First-principles data

## CH3CH2CH3 surface species on a CoSi2(111) slab with silicon termination
rev-vdW-DF2 results
C-C bond length within the adsorbate: 1.53 Å

## CH3CH2CH2CH3 surface species on an Al3Ti(110) slab with aluminum termination
rev-vdW-DF2 results
C-C bond length within the adsorbate: 1.53 Å

## SiIN(C(CH3)(NCH3))(CH3) at the Co/Si-terminated CoSi(100) surface
rev-vdW-DF2 results
remark: an adsorbate has partly split; close to its periodic image, so may depend on the cell's size
C-C bond length within the adsorbate: 1.51 Å
N-Si bond length within the adsorbate: 1.79 Å
Si-I bond length within the adsorbate: 2.96 Å

## adsorbed CH3CH2CH2CH3 on Ni/Si-terminated NiSi(111)
rev-vdW-DF2 results
C-C bond length within the adsorbate: 1.53 Å

## adsorbed CH3CH2CH2CH3 on Al/Sc-terminated Al3Sc(111)
rev-vdW-DF2 results
C-C bond length within the adsorbate: 1.53 Å

## Al(Me-amd)I adsorbed on Al/Ni-terminated NiAl(110), Me-amd: N,N'-dimethylacetamidinate
rev-vdW-DF2 results
C-C bond length within the adsorbate: 1.49 Å
Al-I bond length within the adsorbate: 2.57 Å

## Rh(CH3NC(CH3)NCH2)(CO)2* on Al–Rh-terminated RhAl(110)
rev-vdW-DF2 results
remark: some starts fell apart, so it may be short-lived
C-C bond length within the adsorbate: 1.51 Å
Rh-N bond length within the adsorbate: 2.18 Å
longest Rh-C bond length within the adsorbate: 2.07 Å
C-O bond length within the adsorbate: 1.18 Å

## cyclic surface species [CH2CH2CH2CH2CH2CH2] on the Si termination of Mo3Si(110)
rev-vdW-DF2 results
C-C bond length within the adsorbate: 1.53 Å